Computed values

r²SCAN + SOC predicts that calcium niobium nitride (Ca5NbN5) [Pbcm, no. 57] has a spin splitting of the valence band of 0.00 meV, a k-linear spin-splitting coefficient of the valence band of 0.00 eV Å, a conduction band spin-splitting energy of 0.00 meV and a spin-splitting strength α in the conduction band of 0.00 eV Å.
r²SCAN + SOC gives C6H4N2O2S3 [P21/c, no. 14] a spin splitting of the valence band of 0.00 meV, a k-linear spin-splitting coefficient of the valence band of 0.00 eV Å, a conduction band spin-splitting energy of 0.00 meV and a spin-splitting strength α in the conduction band of 0.00 eV Å.
r²SCAN + SOC gives K2CeHgS4 [P2/m] a spin splitting of the valence band of 0.00 meV, a k-linear spin-splitting coefficient of the valence band of 0.00 eV Å, a conduction band spin-splitting energy of 0.00 meV and a spin-splitting strength α in the conduction band of 0.00 eV Å.
r²SCAN + SOC gives calcium titanium nitride (Ca7TiN6) [Ibam, no. 72] a spin splitting of the valence band of 0.00 meV, a k-linear spin-splitting coefficient of the valence band of 0.00 eV Å, a conduction band spin-splitting energy of 0.00 meV and a spin-splitting strength α in the conduction band of 0.00 eV Å.
r²SCAN + SOC gives lanthanum neptunium oxide (La3NpO8) [Cmcm, no. 63] a spin splitting of the valence band of 0.00 meV, a k-linear spin-splitting coefficient of the valence band of 0.00 eV Å, a conduction band spin-splitting energy of 0.00 meV and a spin-splitting strength α in the conduction band of 0.00 eV Å.
r²SCAN + SOC gives rubidium scandium tungsten oxide (RbScW2O8) [P-3m1, no. 164] a spin splitting of the valence band of 0.00 meV, a k-linear spin-splitting coefficient of the valence band of 0.00 eV Å, a conduction band spin-splitting energy of 0.00 meV and a spin-splitting strength α in the conduction band of 0.00 eV Å.
r²SCAN + SOC predicts that C12H12NaO12Y [C2221, no. 20] has a spin splitting of the valence band of 0.00 meV and a conduction band spin-splitting energy of 0.00 meV.
r²SCAN + SOC predicts that Al2GeO5 [Pnnm, no. 58] has a spin splitting of the valence band of 0.00 meV, a k-linear spin-splitting coefficient of the valence band of 0.00 eV Å, a conduction band spin-splitting energy of 0.00 meV and a spin-splitting strength α in the conduction band of 0.00 eV Å.
r²SCAN + SOC predicts that LaY(AsO4)2 [I-4, no. 82] has a spin splitting of the valence band of 0.00 meV and a conduction band spin-splitting energy of 0.00 meV.
r²SCAN + SOC gives barium aluminum protactinium oxide (BaAlPaO5) [C2/c, no. 15] a spin splitting of the valence band of 0.00 meV, a k-linear spin-splitting coefficient of the valence band of 0.00 eV Å, a conduction band spin-splitting energy of 0.00 meV and a spin-splitting strength α in the conduction band of 0.00 eV Å.
r²SCAN + SOC gives CeHfTi2O8 [I-4] a spin splitting of the valence band of 57 meV and a conduction band spin-splitting energy of 35 meV.
r²SCAN + SOC predicts that scandium titanium oxide (Sc2TiO5) [Pnma, no. 62] has a spin splitting of the valence band of 0.00 meV, a k-linear spin-splitting coefficient of the valence band of 0.00 eV Å, a conduction band spin-splitting energy of 0.00 meV and a spin-splitting strength α in the conduction band of 0.00 eV Å.
r²SCAN + SOC gives barium strontium titanium selenide (BaSrTiSe4) [P21/m, no. 11] a spin splitting of the valence band of 0.00 meV, a k-linear spin-splitting coefficient of the valence band of 0.00 eV Å, a conduction band spin-splitting energy of 0.00 meV and a spin-splitting strength α in the conduction band of 0.00 eV Å.
r²SCAN + SOC gives Na3Ba3Sb2As [P-62m, no. 189] a spin splitting of the valence band of 0.00 meV and a conduction band spin-splitting energy of 0.00 meV.
r²SCAN + SOC predicts that C12H17ClN4O [P-1, no. 2] has a spin splitting of the valence band of 0.00 meV, a k-linear spin-splitting coefficient of the valence band of 0.00 eV Å, a conduction band spin-splitting energy of 0.00 meV and a spin-splitting strength α in the conduction band of 0.00 eV Å.
r²SCAN + SOC gives TlZrPS5 [P-1, no. 2] a spin splitting of the valence band of 0.00 meV, a k-linear spin-splitting coefficient of the valence band of 0.00 eV Å, a conduction band spin-splitting energy of 0.00 meV and a spin-splitting strength α in the conduction band of 0.00 eV Å.
r²SCAN + SOC predicts that Ba2SrBi2 intermetallic [Cmc21, no. 36] has a spin splitting of the valence band of 7 meV, a k-linear spin-splitting coefficient of the valence band of 0.27 eV Å, a conduction band spin-splitting energy of 0.00 meV and a spin-splitting strength α in the conduction band of 0.20 eV Å.
r²SCAN + SOC predicts that sodium indium arsenide (NaInAs) [C2/m, no. 12] has a spin splitting of the valence band of 0.00 meV, a k-linear spin-splitting coefficient of the valence band of 0.00 eV Å, a conduction band spin-splitting energy of 0.00 meV and a spin-splitting strength α in the conduction band of 0.00 eV Å.
r²SCAN + SOC gives zinc scandium aluminum oxide (Zn3ScAlO6) [R3m, no. 160] a spin splitting of the valence band of 0.00 meV and a conduction band spin-splitting energy of 0.00 meV.
r²SCAN + SOC gives Ca2NbWN5 [Cmc21] a spin splitting of the valence band of 5 meV and a conduction band spin-splitting energy of 38 meV.
r²SCAN + SOC predicts that calcium hafnium oxide (CaHf7O15) [P-1, no. 2] has a spin splitting of the valence band of 0.00 meV, a k-linear spin-splitting coefficient of the valence band of 0.00 eV Å, a conduction band spin-splitting energy of 0.00 meV and a spin-splitting strength α in the conduction band of 0.00 eV Å.
r²SCAN + SOC gives Cs2RbScBi2 [Ibam] a spin splitting of the valence band of 0.00 meV, a k-linear spin-splitting coefficient of the valence band of 0.00 eV Å, a conduction band spin-splitting energy of 0.00 meV and a spin-splitting strength α in the conduction band of 0.00 eV Å.
r²SCAN + SOC gives CsAgTeS3 [P21/c, no. 14] a spin splitting of the valence band of 0.00 meV, a k-linear spin-splitting coefficient of the valence band of 0.00 eV Å, a conduction band spin-splitting energy of 0.00 meV and a spin-splitting strength α in the conduction band of 0.00 eV Å.
r²SCAN + SOC gives Ca6PoSe5 [C2/m] a spin splitting of the valence band of 0.00 meV, a k-linear spin-splitting coefficient of the valence band of 0.00 eV Å, a conduction band spin-splitting energy of 0.00 meV and a spin-splitting strength α in the conduction band of 0.00 eV Å.
r²SCAN + SOC predicts that Al(NO3)(SeO4)·7H2O [P-1, no. 2] has a spin splitting of the valence band of 0.00 meV, a k-linear spin-splitting coefficient of the valence band of 0.00 eV Å, a conduction band spin-splitting energy of 0.00 meV and a spin-splitting strength α in the conduction band of 0.00 eV Å.
r²SCAN + SOC predicts that barium zirconium oxide (Ba6ZrO8) [Fm-3m, no. 225] has a spin splitting of the valence band of 0.00 meV, a k-linear spin-splitting coefficient of the valence band of 0.00 eV Å, a conduction band spin-splitting energy of 0.00 meV and a spin-splitting strength α in the conduction band of 0.00 eV Å.
r²SCAN + SOC gives bytízite (Cu3SbSe3) a spin splitting of the valence band of 0.00 meV, a k-linear spin-splitting coefficient of the valence band of 0.00 eV Å, a conduction band spin-splitting energy of 0.00 meV and a spin-splitting strength α in the conduction band of 0.00 eV Å.
r²SCAN + SOC gives Rb2CeBr2Cl4 [I4/mmm] a spin splitting of the valence band of 0.00 meV, a k-linear spin-splitting coefficient of the valence band of 0.00 eV Å, a conduction band spin-splitting energy of 0.00 meV and a spin-splitting strength α in the conduction band of 0.00 eV Å.
r²SCAN + SOC predicts that sodium lithium copper oxide (Na2Li3CuO4) [C2/m, no. 12] has a spin splitting of the valence band of 0.00 meV, a k-linear spin-splitting coefficient of the valence band of 0.00 eV Å, a conduction band spin-splitting energy of 0.00 meV and a spin-splitting strength α in the conduction band of 0.00 eV Å.
r²SCAN + SOC gives potassium sodium molybdenum oxide (KNaMoO4) [P21/m, no. 11] a spin splitting of the valence band of 0.00 meV, a k-linear spin-splitting coefficient of the valence band of 0.00 eV Å, a conduction band spin-splitting energy of 0.00 meV and a spin-splitting strength α in the conduction band of 0.00 eV Å.
r²SCAN + SOC predicts that K2(HCO3)F·H2O [P21/m, no. 11] has a spin splitting of the valence band of 0.00 meV, a k-linear spin-splitting coefficient of the valence band of 0.00 eV Å, a conduction band spin-splitting energy of 0.00 meV and a spin-splitting strength α in the conduction band of 0.00 eV Å.
r²SCAN + SOC predicts that SrAg2SiSe2S2 [C2, no. 5] has a spin splitting of the valence band of 0.00 meV, a conduction band spin-splitting energy of 0.00 meV and a spin-splitting strength α in the conduction band of 0.09 eV Å.